When Ge substituting for Al in MoAl [Fd-3m] (1 in 16) is calculated with DFT (PBEsol), the substitution energy is 0.9 eV.
When I-site Cl in ZrIBr2 [Amm2, No. 38] (substituted fraction x = 1/8) is calculated with HSE06+D3(BJ), the substitution energy is -0.7 eV.
We ran MACE-MPA-0 (machine-learned potential) on Au substituting for Cu in RbCu4Se3 [P4/mmm] (1 in 16) and found that its substitution energy is 0.4 eV.
We ran DFT (PBEsol) on Al-site Si in Ga3AlPAs3 [Pmm2, No. 25] (substituted fraction x = 1/4) and found that its substitution energy is 1.7 eV.
We ran r2SCAN+rVV10 on Hf substituting for Ti in TiTaCr4 [F-43m] (1 in 4) and found that its substitution energy is 0.1 eV.
We ran DFT (PBEsol) on Zn-site Ag in SrZnGa [P63/mmc, No. 194] (substituted fraction x = 1/8) and found that its substitution energy is 0.0 eV.
We ran r2SCAN meta-GGA on Sr-site K (9-fold site) in Ruddlesden–Popper Sr3V2O7 (substituted fraction x = 1/12) and found that its substitution energy is 1.9 eV.
We ran HSE06 hybrid DFT on C-site B (site 1 of 2) in Hf4C3O [Cmmm, No. 65] (substituted fraction x = 1/12) and found that its substitution energy is 1.0 eV.
We ran HSE06 hybrid DFT on Zr-site La in AlB2-type zirconium diboride [P6/mmm, No. 191] (substituted fraction x = 1/8) and found that its substitution energy is 4.3 eV.
When Si-site Au in nickel monosilicide [Pmmn, No. 59] (substituted fraction x = 1/16) is calculated with HSE06 hybrid DFT, the substitution energy is 1.4 eV.
We ran r2SCAN meta-GGA on In substituting for Mg (next to 2 Au, 8 Mg and 2 Pd) in Mg8PdAu2 [Immm] (1 in 32) and found that its substitution energy is 0.1 eV.
We ran r2SCAN meta-GGA on Mg-site Ag in CaMg2Ir [Cmcm, No. 63] (substituted fraction x = 1/16) and found that its substitution energy is 0.6 eV.
We ran r2SCAN+rVV10 on Cu-site Ag in Heusler TiCu2Al (substituted fraction x = 1/16) and found that its substitution energy is 0.8 eV.
We ran DFT (PBEsol) on O-site P (next to 2 Ca and 3 Ti) in CaTi2O4 [Cmcm, No. 63] (substituted fraction x = 1/24) and found that its substitution energy is 6.5 eV.
We ran rVV10 on Te-site As (site 3 of 4) in Mo3VS4Te4 [Pm, No. 6] (substituted fraction x = 1/8) and found that its substitution energy is 0.3 eV.
When Al-site Ga in WFe2Al [P4/mmm, No. 123] (substituted fraction x = 1/8) is calculated with SevenNet-0 (machine-learned potential), the substitution energy is 0.6 eV.